{"compound": "isolated neutral Mo–Sb atom pair", "system": "lowest state identified, atoms colliding head-on, vs. initial relative kinetic energy", "method": "scalar-relativistic PBE0", "remark": "not checked against measurements", "r_min at 1 eV [angstrom]": 2.032, "r_min at 3 eV [angstrom]": 1.935, "r_min at 10 eV [angstrom]": 1.756, "r_min at 30 eV [angstrom]": 1.525, "r_min at 100 eV [angstrom]": 1.224, "r_min at 300 eV [angstrom]": 0.953}
{"compound": "bulk LaF3", "space_group": "P-3c1", "system": "etch reaction LaF3(s) + 2 HBr(g) → LaFBr2(g) + 2 HF(g)", "method": "HSE06-D3(BJ)//r2SCAN+rVV10", "remark": "only r2SCAN+rVV10 has a lab check's verdict", "overall reaction energy per atom removed [eV]": 4.17}
{"compound": "short-circuited Ru(0001)/ZrO2(111)/Ru(0001) capacitor with a polar Pca2_1 film", "system": "6 cation planes thick, hcp Ru strained to fit the film, abrupt single-domain model, polarization counted from cubic fluorite, polarized from bottom to top, with one O vacancy in the outermost layer at the top interface, one per 46 Å², neutral cell, planes counted from the interface that the polarization points away from", "method": "r2SCAN+rVV10", "remark": "not checked against measurements", "N(E_F) in cation plane 1 [per eV per cation]": 0.092, "N(E_F) in cation plane 2 [per eV per cation]": 0.0049, "N(E_F) in cation plane 3 [per eV per cation]": 0.00028, "N(E_F) in cation plane 4 [per eV per cation]": 0.00038, "N(E_F) in cation plane 5 [per eV per cation]": 0.0075, "N(E_F) in cation plane 6 [per eV per cation]": 0.15}
{"compound": "unsupported (101) nanosheet comprising 5 cationic layers of t-Hf0.5Zr0.5O2 (P42/nmc)", "system": "3.6 x 3.6 x 5.2 Å reference cell for hkl, interleaved Hf and Zr planes, top and bottom surfaces each with 3 NH3 adsorbed per 45 Å² cell", "method": "r2SCAN+rVV10", "remark": "not checked against measurements; it may have no barrier to the lower form; some molecules are loosely bound and turn easily; sensitive to the arrangement of H; only metastable", "mean Bader charge on O atoms coordinated to 3 cations on the higher-vacuum-level face [e]": -1.34, "mean bond length of oxygen with 4 cation neighbours on the face of higher vacuum level E_vac [angstrom]": 2.20, "mean Bader charge on O atoms coordinated to 4 cations on the higher-vacuum-level face [e]": -1.34}
{"compound": "breakdown of COOH already adsorbed on ruthenium (10-15) into CO* and OH*", "method": "rev-vdW-DF2", "remark": "not checked against measurements", "surface reaction energy ΔE, each adsorbate in its own cell [eV]": -1.21}
{"compound": "perovskite-phase SrTiO3 with La occupying 1 of the Sr sites and Al occupying 1 of the Ti sites in 4 formula units", "system": "lowest arrangement found, (111) film at +2% biaxial strain, space group P1, pseudocubic axes a ≤ b ≤ c", "method": "PBEsol", "remark": "the same calculation in r2SCAN+rVV10 missed its lab check; functionals disagree on how polar it is; for one orientation of the dopants; the cell is polar, so this may be a frozen ferroelectric's response; r2SCAN+rVV10 missed a lab check of how strain shifts anatase's soft mode; omits the quantum motion that keeps real SrTiO3 non-polar", "soft-mode frequency along the a axis [cm⁻¹]": 69, "ω_soft (E ∥ b) [cm⁻¹]": 69, "c-axis soft-mode frequency [cm⁻¹]": 123, "Δε_soft/ε_ion along a": 0.19, "soft-mode share of the b-axis lattice permittivity": 0.11, "fractional soft-mode contribution to ε_ion along c": 0.64}
{"compound": "stack of MoS2, WS2 and WS2 (bottom to top) in AbA BaB CbC stacking", "system": "atomic planes listed from the bottom, A/B/C for anions, layers strained to share one in-plane unit cell", "method": "r2SCAN+rVV10", "remark": "not checked against measurements", "vertical distance between the adjacent surface atomic planes of layers 1 and 2, counted from the bottom [angstrom]": 3.127, "vertical distance between the adjacent surface atomic planes of layers 2 and 3, counted from the bottom [angstrom]": 3.129}
{"compound": "the reaction Ni(tmeda)* → Ni(CH3N(CH2)CH2CH2N(CH3)CH3)* + H* on Ni/Si-terminated NiSi(111)", "system": "tmeda: tetramethylethylenediamine", "method": "optB88-vdW//rev-vdW-DF2", "remark": "the same calculation in rev-vdW-DF2 missed its lab check", "reaction barrier measured from the adsorbed reactant [eV]": 1.44}
{"compound": "Ge(100) (2×1) reconstructed surface with every dimer atom capped by one H", "system": "(dimethylamino)trimethylsilane adsorbed, supercell area of 1.28 nm²", "method": "transition-state theory on ωB97M-V//r2SCAN+rVV10", "remark": "not checked against measurements", "log10 of the rate coefficient for molecular desorption in s⁻¹ at 150 °C": 11.8, "log10 of the rate coefficient for molecular desorption in s⁻¹ at 250 °C": 12.8}
{"compound": "amorphous In-Ga-Zn oxide (In:Ga:Zn = 1:4:1)", "system": "In atom (bonded to 6 O; 3.72 Å from the defect) at interstitial H (charge +1; as a hydroxyl; nearest metals Ga at 2.5 Å, Ga at 2.5 Å, Ga at 2.7 Å, Ga at 2.7 Å and Ga at 2.8 Å)", "method": "r2SCAN", "remark": "such values missed their lab check, which had only other elements; a learned potential made the glass", "quadrupole coupling constant C_Q of ¹¹⁵In [MHz]": -246, "asymmetry η_Q of the quadrupole coupling tensor": 0.85}
{"compound": "amorphous SiO2 surface with a coverage of 4.1 OH/nm²", "system": "etch step (*O)SiF3 + NH3(g) → *OH + SiF3(NH2)(g) (NH3 breaking the last Si-O back bond; once the site has reacted with 2 HF), Si center with bond distances of 1.56, 1.57 and 1.57 Å to F and 1.60 Å to O before reaction, 1.60 Å bond cleaved, 1.45 nm² simulation cell", "method": "RPBE//r2SCAN+rVV10", "remark": "not checked against measurements; one patch of a glass that a learned potential made; one site of one small amorphous model; the surface is metastable, as it has a lower form", "pre-reaction adsorption energy (negative = favorable) [eV]": -0.43, "ΔE_rxn with reactants and products at infinite separation [eV]": 0.25, "reaction energy ΔE_r (free reactants to adsorbed products, desorption excluded) [eV]": 0.16, "desorption energy E_des of the volatile product [eV]": 0.09}
{"compound": "gas-phase dissociation Rh(allyl)(CO)3⁺ → Rh(allyl)(CO)2⁺ + CO", "method": "ωB97M-V//ωB97X-D3(BJ)", "remark": "not checked against measurements; far from the other functionals", "0 K dissociation energy [eV]": 0.72}
{"compound": "tetragonal (P42/nmc) Hf0.5Zr0.5O2 with Al on 6.25% of the cation sites and compensating vacancies on 1.56% of the O sites", "system": "stress-free, one quasi-random Hf15Zr15Al2O63 cell", "method": "HSE06 on r2SCAN+rVV10 geometries", "remark": "the same calculation in r2SCAN+rVV10 missed its lab check", "relative energy (polar Pca2_1 phase = 0) [meV per formula unit]": 16.6}
{"compound": "amorphous oxide with a metal composition of In:Ga:Zn = 4:2:3", "system": "O atom (bonded to 2 In, 1 Ga and 1 Zn; 2.28 Å from the defect) at an O vacancy (charge 0; the missing O was bonded to 2 In and 2 Ga; nearest metals Ga at 1.5 Å, Ga at 1.9 Å, In at 2.4 Å, In at 2.5 Å and Zn at 3.5 Å)", "method": "r2SCAN", "remark": "not checked against measurements; a learned potential made the glass; it may ionize in a larger cell; with the core hole its sign may differ", "O 1s XPS binding energy shift (initial-state approximation) referenced to the mean of all O sites in the defect-free film [eV]": 0.34, "initial-state ΔBE(O 1s) vs. the same atom without the defect [eV]": 0.21}
{"compound": "amorphous InGaZnO4 of low density (4.75 g/cm³)", "system": "O atom (bonded to 1 In, 1 Ga and 1 Zn at 1.82 to 2.13 Å), defect-free, quenched sample 4", "method": "r2SCAN with semicore states", "remark": "such values missed their lab check; a learned potential made the glass", "¹⁷O quadrupole coupling constant (C_Q) [MHz]": 5.37}
{"compound": "amorphous HfO2 with 6.7 OH per nm²", "system": "reaction Hf(NMe2)4 → HfC8H24N4(H)* (in which the surface's O-H bond parts, with what it took from the surface in brackets; Hf(NMe2)4 = tetrakis(dimethylamido)hafnium) at a full inhibitor layer of butylphosphonic acid (bound by BuPO3H2 + OH* → PC4H10O3* + H2O; 3.3 per nm²), 1.19 nm² cell", "method": "r2SCAN+rVV10", "remark": "not checked against measurements; an unconfirmed saddle; one patch of a glass that a learned potential made", "ΔE_TS (vs. separated reactants) [eV]": 0.42, "energy barrier with respect to the adsorbed state [eV]": 1.20, "change in transition-state energy due to the inhibitor (inhibited − uninhibited, most favorable site on each) [eV]": 2.87}
{"compound": "IrF6 adsorbed on Ir(211) precovered with 3.7 Al per nm²", "system": "1.09 nm² cell", "method": "RPBE//rev-vdW-DF2", "remark": "the same calculation in rev-vdW-DF2 missed its lab check on clean surfaces; the surface itself rearranges; it may split as it lands", "adsorption energy E_ads (negative = bound) [eV]": -4.18}
{"compound": "wurtzite GaN", "space_group": "P63mc", "system": "Ge on Ga's site next to a vacancy of Ga, charge 0, spin 1, about C1 symmetry, nucleus: Ge with 4 N at 1.79 to 1.91 Å, part of the defect, 5.12 Å from the atom with the most spin", "method": "PBEsol on HSE06 geometries", "⁷³Ge quadrupolar coupling constant [MHz]": 34.6, "∫(ρ↑ − ρ↓) dV over the atom's Voronoi cell [electrons]": 0.000}
{"compound": "Al vacancy on Al-terminated D023 Al3Zr(112)", "system": "without reconstruction, thermodynamically most stable termination", "method": "r2SCAN", "remark": "this method missed its lab check on pure metals' adatoms; may include the magnetism of the slab's underside", "hopping barrier along [-110] [eV]": 0.57, "activation energy Q for [-110] diffusion, formation plus migration, at exact stoichiometry and 300 °C [eV]": 1.83}
{"compound": "gaseous TiCl3(NMe2)", "system": "name: trichloro(dimethylamido)titanium", "method": "binary-encounter-Bethe (BEB) theory on Hartree-Fock orbitals with an ωB97M-V threshold", "remark": "not checked against measurements; Hartree-Fock's electronic state may differ from DFT's", "total electron-impact ionization cross section at the peak [Å²]": 19.1, "electron energy at the ionization cross section maximum [eV]": 76}
{"compound": "buckled-dimer p(2×2) phase of the clean (100) face of silicon", "system": "reaction AsH3 → AsH2* + H*, in-plane cell area 1.18 nm², pressure of the gas 10 Pa", "method": "transition-state theory on rev-vdW-DF2//r2SCAN+rVV10", "remark": "this method missed its lab check on sticking probabilities; a lower path may exist", "activation energy for reaction out of the adsorbed state from the Arrhenius equation at 250 °C [eV]": 0.17, "log10(k/s⁻¹) from the adsorbed state at 250 °C": 10.8, "log10 of the reverse rate constant in s⁻¹ at 250 °C": 0.2, "decadic logarithm of the reaction probability per incident molecule at 250 °C": 0.0}
{"compound": "interfacial Co in the coincidence cell of Cu(111) on Ta-terminated trigonal Ta2N(0001)", "system": "solute in place of Cu, 3.2 Å away from the interface plane, areal density one solute per 0.72 nm², 13:9 cell matching, rotation angle 13.9°, Ta2N in-plane strains of -1.2% and -1.2%", "method": "r2SCAN", "remark": "not checked against measurements; an idealized interface, with no sites tried inside the Ta2N", "solute segregation energy, referenced to a substitutional site in bulk Cu (negative values favour segregation) [eV]": -0.01}
{"compound": "β-Si3N4(0001) with surface densities of 6.0 nm⁻² for NH2 and 6.0 nm⁻² for NH", "system": "band of the antisymmetric C-H stretch of CH3 bonded to O (5 modes per cell) at the reacting site after the step N-H* + Hf(OMe)4 → N-Hf(OMe)3* + MeOH, simulation cell of 1.5 nm²", "method": "r2SCAN+rVV10", "remark": "not checked against measurements; the product may have lower forms", "infrared band strength per cell for out-of-plane polarisation [km/mol]": 65}
{"compound": "gas-phase reaction between HfI4 and SiH3 yielding HfI3 and SiH3I by abstraction", "method": "ωB97M-V//ωB97X-D3(BJ)", "transmission coefficient κ (Eckart tunneling, highest TS, 100 °C)": 1, "transmission coefficient κ (Eckart tunneling, highest TS, 200 °C)": 1, "transmission coefficient κ (Eckart tunneling, highest TS, 300 °C)": 1, "transmission coefficient κ (Eckart tunneling, highest TS, 400 °C)": 1}
{"compound": "Y-Mg-Ag compound YMgAg", "space_group": "P-62m, #189", "system": "cell and coordinates from the r²SCAN meta-GGA", "method": "HSE06 + Boltzmann transport with a constant mean free path", "remark": "the same calculation in r2SCAN missed its lab check; so anisotropic that a polycrystal's value can lie far from the mean", "Hall carrier concentration n_H at 295 K (from the magnitude of the mean R_H) [×10²² cm⁻³]": 2.69, "μ_H/λ at 295 K (mean free path λ in nm) [cm²/Vs]": 1.63}
{"compound": "neutral As atom interacting with a second neutral As atom in vacuum", "system": "lowest state identified, atoms colliding head-on, vs. initial relative kinetic energy", "method": "scalar-relativistic ωB97M-V", "remark": "not checked against measurements", "r_min at 1 eV [angstrom]": 1.665, "r_min at 3 eV [angstrom]": 1.609, "r_min at 10 eV [angstrom]": 1.479, "r_min at 30 eV [angstrom]": 1.290, "r_min at 100 eV [angstrom]": 1.032, "r_min at 300 eV [angstrom]": 0.809}
{"compound": "N dopant at the O site of amorphous In-Ga-O with cation ratio In:Ga = 3:1", "system": "at an O site with original In–O bond lengths of 2.06, 2.07 and 2.10 Å", "method": "HISS", "remark": "a learned potential made the glass; not checked against measurements, and a related check on crystals missed; a single hole may be bound too weakly; one site in one model", "effective two-electron correlation energy (U_eff) [eV]": 1.08}
{"compound": "polar orthorhombic (Pca2_1) HfO2, Al on 12.5% of cation sites, Ge on 6.25% of cation sites, compensating O vacancies on 3.12% of O sites", "system": "fully relaxed (zero stress), one Hf26Al4Ge2O62 SQS realization, single ferroelectric domain, Voigt axes 1 ∥ long lattice vector and 3 ∥ P counted from fluorite", "method": "r2SCAN", "remark": "not checked against measurements; the polar phase is strongly distorted", "second-order elastic constant C11 [GPa]": 262, "second-order elastic constant C22 [GPa]": 371, "second-order elastic constant C33 [GPa]": 371, "second-order elastic constant C23 [GPa]": 131, "second-order elastic constant C13 [GPa]": 82, "second-order elastic constant C12 [GPa]": 115}
{"compound": "gaseous MnO3Cl", "system": "name: chlorotrioxomanganese", "method": "binary-encounter-Bethe (BEB) theory on Hartree-Fock orbitals with an ωB97M-V threshold", "remark": "not checked against measurements; its ionization threshold is unsure; Hartree-Fock's electronic state may differ from DFT's", "total cross section for ionization by electron impact at 200 eV [Å²]": 7.83, "total cross section for ionization by electron impact at 500 eV [Å²]": 5.00, "total cross section for ionization by electron impact at 1000 eV [Å²]": 3.15}
{"compound": "CH2CCH* → CH2CC* + H* on Mo(111)", "method": "r2SCAN+rVV10//rev-vdW-DF2", "remark": "the same calculation in rev-vdW-DF2 missed its lab check", "reaction barrier measured from the adsorbed reactant [eV]": 0.53}
{"compound": "gaseous YO", "system": "name: yttrium monoxide", "method": "CCSD(T)//ωB97X-D3(BJ)", "remark": "not checked against measurements", "ionization energy without geometry relaxation [eV]": 6.13, "adiabatic ionization energy (AIE) [eV]": 6.12, "vertical electron affinity [eV]": 1.32, "electron affinity (adiabatic) [eV]": 1.37, "vertical detachment energy of the anion [eV]": 1.39}
{"compound": "gas-phase dissociative electron attachment e⁻ + pyrazole → C3H3N2⁻ (SMILES C1=C[N]N=C1) + H", "method": "B2GP-PLYP-D3(BJ)//ωB97X-D3(BJ)", "remark": "not checked against measurements", "thermodynamic threshold energy at 0 K [eV]": 1.68}